We ran LDA on InGaN2 in Pmn21 and found that its bulk modulus B is 168 GPa.
When the (101) surface of NiRu in P4/mmm (8.5 Å film) is calculated with AM05, the electron work function is 4.99 eV.
We ran r²SCAN on an atomically thin sheet of SnTaVS6 in P312 (1 monolayer) (remark: doubtful) and found that its electron work function is 5.87 eV.
When the (010) surface of MnP-type PdGe in Pnma (7.1 Å film) is calculated with GGA-PBE, the mean nearest-neighbor separation is 2.486 Å, the extent of the slab's atomic coordinates along the surface normal is 5.204 Å and the separation of the closest pair of atoms is 2.461 Å.